Calculated properties

We ran WC on a neutral vacancy on the Se sublattice (V_Se) (site 3 of 4) in In5CuSe8 [C2] (cell size N_atoms = 28) and found that its computed largest spacing between adjacent energy levels near the Fermi level is 0.458 eV and its computed energy gap between occupied and unoccupied states is 0.458 eV. Experimentally, undoped In5CuSe8 (phase not stated) has an optical gap of 1.32 eV (ordered vacancy compound). When a neutral vacancy on the N sublattice (V_N) in Sc3N2 [P-3m1] (cell size N_atoms = 35) is calculated with PBEsol, the electronic density of states near the Fermi level (within about 0.4 eV) is 0.457 states/eV per atom. When the (11-20) ZnV4C2S surface [P-6m2] (6.0 Å thick layer) is calculated with r2SCAN+D3(BJ)-ATM, the computed Eg is 0.00 eV. When the (11-20) GaZnAg surface [P3m1] (4.4 Å thick layer) is calculated with PET-OMat-S (machine-learned potential), the surface energy γ is 0.67 J/m2. When a neutral Ni vacancy in NiCN2 [Cmcm] (32-atom cell, from the pure elements) is calculated with BEEF-vdW (remark: doubtful: it includes the strain energy of another functional's geometry), the defect formation enthalpy ΔHf is 1.13 eV. When a neutral Zr vacancy (8-fold site) in Zr5In3 [P63/mcm] (32-atom cell, Zr-rich) is calculated with LDA (remark: doubtful: it includes the strain energy of another functional's geometry), the defect formation enthalpy ΔHf is 2.92 eV. We ran HISS+SOC on CuPtRhTi [P-1] and found that its electronic density of states near the Fermi level (within about 0.4 eV) is 0.176 states/eV per atom. When W substituting for Ta in KLa2TaO6 [R3] (1 in 4) is calculated with r2SCAN+D3(BJ)-ATM, the substitution energy E_sub is 3.62 eV.